Computed values

With r2SCAN+rVV10, we obtain for InSn3Sb (Imm2) an average volume per atom of 35.0 Å³ per atom.
With DFT-r2SCAN, we obtain for the (021) surface of Si5C2N4 (Cmc21) (remark: may be polar) a γ_surf of 3.27 J/m^2.